Computed values

amorphous GaZnO_x (Ga/Zn = 5/1), Ga atom (bonded to 5 O; 3.27 Å from the defect) at an O vacancy holding two H (charge 0; as two H on metals; the missing O was bonded to 3 Ga; nearest metals Ga at 1.9 Å, Ga at 2.1 Å, Ga at 2.6 Å, Ga at 3.0 Å and Ga at 3.4 Å)
functional: LAK on r2SCAN geometries
remark: such values missed their lab check; a learned potential made the glass
NQCC C_Q for Ga-71: -16.8 MHz